Computed values

Task: estimate the r²SCAN result for an O atom (bonded to 2 Ga and 1 Zn; 2.69 Å from the defect) at an O vacancy holding one H (charge -1; as H on metal; the missing O was bonded to 1 In, 2 Ga and 1 Zn; nearest metals Zn at 1.6 Å, In at 2.0 Å, Ga at 2.3 Å, In at 3.2 Å and Ga at 3.4 Å) in low-density amorphous structure of InGaZnO4 at 5.24 grams per cubic centimetre (remark: not checked against measurements; a learned potential made the glass; it may ionize in a larger cell; metals trap two of the electrons, and in HSE06 such forms are almost never as stable as charge +1; without the cell's charged background, about 0.2 eV higher per unit of positive charge; with the core hole its sign may differ).
Answer: initial-state ΔBE(O 1s) vs. the O mean in the defect-free film -0.10 eV and change in the atom's initial-state O 1s binding energy on introducing the defect -0.02 eV